Compound	Space group	System	Functional	Remark	Surface energy σ [J m-2]
SbB3O6	C2	(20-1) surface	r²SCAN+rVV10	-	0.8
(011) triclinic PdSe6I2 surface	P-1, No. 2	-	r²SCAN+rVV10	-	0.2
(11-1) monoclinic Ag2HgSiSeS3 surface	Cm, No. 8	-	r²SCAN	perhaps lowered by a distortion	0.3
YZrF7	P21	(001) surface	r²SCAN	-	0.3
orthorhombic strontium dihydroxide (Sr(OH)2)	Pnma, No. 62	(001) face	r²SCAN+rVV10	-	0.5
(10-10) hexagonal NbFeB surface	P-62m, No. 189	-	r²SCAN	-	3.4
(2-1-12) trigonal BiCo2O6 surface	P-31m, No. 162	-	r²SCAN	-	1.0
(110) monoclinic Mg2Si5N8 surface	Cc, No. 9	-	r²SCAN	-	2.1
(110) tetragonal TaMo2O6 surface	P42/mnm, No. 136	-	r²SCAN	-	1.2
(001) monoclinic W4MoO12 surface	C2/m, No. 12	-	r²SCAN	-	0.7
(001) tetragonal CuMg3O4 surface	I4/mmm, No. 139	-	r²SCAN	-	1.0
NaHoCl4	P-1	(010) surface	r²SCAN+rVV10	-	0.3
KTlSiSe3	C2/m	(110) surface	r²SCAN	-	0.1
(107) tetragonal Ca2Cu6P5 surface	I4/mmm, No. 139	-	r²SCAN	-	0.6
YZnGe	P63/mmc	(10-13) surface	r²SCAN	-	1.3
(101) tetragonal Ga2SiTe surface	I-42d, No. 122	-	r²SCAN	-	0.7
(111) sulvanite-type copper vanadium telluride surface	-	-	r²SCAN+rVV10	may be polar	0.7
(10-14) rhombohedral ordered Ge0.125Si0.875 surface	R3m, No. 160	-	r²SCAN	may be polar	1.5
(113) orthorhombic TaCuAl surface	Amm2, No. 38	-	r²SCAN	-	2.5
(010) orthorhombic Pd4InSi surface	Pmc21, No. 26	-	r²SCAN	-	1.2
Hf6Zn7	R-3m	(0001) surface	r²SCAN	-	1.8
(032) triclinic Cd3Zn2TeSe4 surface	P1, No. 1	-	r²SCAN+rVV10	-	0.5
(100) tetragonal Fe3Ni2 surface	P4/mmm, No. 123	-	r²SCAN	-	2.6
(010) alpha'-distrontium silicate surface	-	-	r²SCAN	-	0.9
(001) tetragonal hafnium(IV) oxide surface	-	-	r²SCAN+rVV10	-	1.7
(221) cubic V6GeP surface	Pm-3, No. 200	-	r²SCAN	-	2.6
EuIr2Si2	I4/mmm	(104) surface	r²SCAN	-	1.7
(102) tetragonal Li2BaTe2 surface	I4/mmm, No. 139	-	r²SCAN	-	0.4
(10-1) monoclinic NaBaPS4 surface	P21/m, No. 11	-	r²SCAN+rVV10	-	0.3
Pb2O3	P21/c	(20-1) surface	r²SCAN	-	0.5
Sr2CuO2Se	P4/mmm	(102) surface	r²SCAN	-	0.9
(100) monoclinic YSb3S6 surface	P21/m, No. 11	-	r²SCAN	-	0.1